r2SCAN+rVV10 run on Fm-3m DyH2(111) on P63/mmc BN(0001) (remark: this method failed a lab check: work of separation) finished: work of separation = 0.329 J/m2
r²SCAN run on SiO₂/HfO₂ (amorphous, oxide dipole layer with Ba/Cs = 75/25) (remark: a learned potential made the glass) finished: increase in total thickness (Δd) = 3.31 angstrom, excess energy per cation over the crystalline oxide = -1.47 eV
r2SCAN+rVV10 with HSE06 band edges run on PbClF(001)/LaSF(001) heterointerface finished: hole barrier from the film into the substrate = -1.06 eV, electron barrier from the substrate into the film = 0.872 eV
r²SCAN run on (100) cubic TaTi₃N surface in Pm3̄m finished: specific surface energy = 2.04 J/m2